First-principles data

With PET-OMat-S (machine-learned potential), we obtain for In3AsSb2 (P63mc) a formation energy from the elements of -0.13 eV/atom.